First-principles data

At the PET-OMat, anharmonic (SCPH), on a structure that the potential relaxed and DFT didn't level, tetragonal HeCoF3 (space group I4/mcm, No. 140) (temperature: 300) shows a static ω_min in the supercell (SCPH, ML potential, T = 300 K) of 45 1/cm, a lowest static phonon frequency among unit-cell-doubling modes at 300 K from SCPH using a machine-learning interatomic potential of 45 1/cm, an anharmonicity measure σ^A at 300 K (SCPH, MLIP) of 0.49, a vibrational contribution to the free energy at 300 K by SCPH with a machine-learned force field (MLFF) of 3.6 meV atom⁻¹ and an onset temperature of phonon stability (SCPH, ML potential) of 0.0 K.
According to PET-OMAD, anharmonic (SCPH), on a structure that the potential relaxed and DFT didn't, tetragonal MgZn3Te4 (space group I-42m, No. 121) (temperature: 300) has a static ω_min in the supercell (SCPH, ML potential, T = 300 K) of 27 1/cm, a lowest static phonon frequency among unit-cell-doubling modes at 300 K from SCPH using a machine-learning interatomic potential of 36 1/cm, a static ω(Γ) of the lowest optical mode, if IR-active, at T = 300 K (SCPH, MLIP) of 49 1/cm, an anharmonicity measure σ^A at 300 K (SCPH, MLIP) of 0.26, a vibrational contribution to the free energy at 300 K by SCPH with a machine-learned force field (MLFF) of -46.2 meV atom⁻¹ and an onset temperature of phonon stability (SCPH, ML potential) of 0.0 K.
According to PET-MAD, anharmonic (SCPH), on a structure that the potential relaxed and DFT didn't, tetragonal NaCuTe (space group P4/nmm, No. 129) (temperature: 300) has a static ω_min in the supercell (SCPH, ML potential, T = 300 K) of 14 1/cm, a lowest static phonon frequency among unit-cell-doubling modes at 300 K from SCPH using a machine-learning interatomic potential of 14 1/cm, an anharmonicity measure σ^A at 300 K (SCPH, MLIP) of 0.52, a vibrational contribution to the free energy at 300 K by SCPH with a machine-learned force field (MLFF) of -58.1 meV atom⁻¹ and an onset temperature of phonon stability (SCPH, ML potential) of 200 K.
At the PET-OMAD, anharmonic (SCPH) (on a structure that the potential relaxed and DFT didn't) level, rhombohedral Al(OH)3 (space group R3c, No. 161) (temperature: 300) shows a static ω_min in the supercell (SCPH, ML potential, T = 300 K) of 73 1/cm, a lowest static phonon frequency among unit-cell-doubling modes at 300 K from SCPH using a machine-learning interatomic potential of 116 1/cm, a static ω(Γ) of the lowest optical mode, if IR-active, at T = 300 K (SCPH, MLIP) of 73 1/cm, an anharmonicity measure σ^A at 300 K (SCPH, MLIP) of 0.48, a vibrational contribution to the free energy at 300 K by SCPH with a machine-learned force field (MLFF) of 168.2 meV atom⁻¹ and an onset temperature of phonon stability (SCPH, ML potential) of 0.0 K.
According to PET-OMat, anharmonic (SCPH) (on a structure that the potential relaxed and DFT didn't), ThTi2H6 (space group R3) (temperature: 300) has a static ω_min in the supercell (SCPH, ML potential, T = 300 K) of 58 1/cm, a lowest static phonon frequency among unit-cell-doubling modes at 300 K from SCPH using a machine-learning interatomic potential of 58 1/cm, an anharmonicity measure σ^A at 300 K (SCPH, MLIP) of 0.51, a vibrational contribution to the free energy at 300 K by SCPH with a machine-learned force field (MLFF) of 120.2 meV atom⁻¹ and an onset temperature of phonon stability (SCPH, ML potential) of 0.0 K.